Computed values

r2SCAN predicts that a (110)-oriented Mg3Ru(SO4)4 surface (C2/m) has a surface energy of 0.94 J/m².
r2SCAN+rVV10 predicts that K2Zn2Ga7P9 (Imm2) has a volume of 21.4 Å³ per atom.
HSE06 gives La2W3O12 (Pbcn) a magnetic moment of 0.00 μB per atom.
r2SCAN+rVV10 gives AgBi2Te4 (R-3m) a volume of 31.2 Å³ per atom.
r2SCAN predicts that Zn2Te3O8 (C2/c) has a density of 5.55 g/cm³, an energy above competing phases of -16 meV/atom and a cohesive energy of 3.77 eV/atom.
r2SCAN+rVV10 predicts that BaGa2Se4 (I422) has a shear modulus of 20 GPa and a Young's modulus of 49 GPa.
r2SCAN+rVV10 predicts that La3GeTe2 (Fddd) has a volume of 32.9 Å³ per atom.
r2SCAN+rVV10 predicts that LiLu2AgO4 (P-3m1) has a density of 8.18 g/cm³, an energy above competing phases of 58 meV/atom and a cohesive energy of 5.95 eV/atom.
r2SCAN gives the (10-12) surface of W9C4 (R32) a work function of 4.28 eV.
r2SCANh gives the neutral point defect Vac_O in Bi4W2TeO15 (C2/c) a change of the net moment by a vacancy of 0.00 μB.
HSEsol predicts that Cs8Ta7ReSi8S40 (P1) (remark: the magnetic order is undecided) has a largest atomic moment of 0.97 μB and a magnetisation of 0.01 T.
r2SCAN predicts that LaMn2Ge2 (I4/mmm) has a magnetic moment of 0.00 μB per atom. As measured, it has a saturation moment per atom of 0.6 μB (ThCr2Si2 type, powder, 4.2 K, at 20 kOe, Faraday method).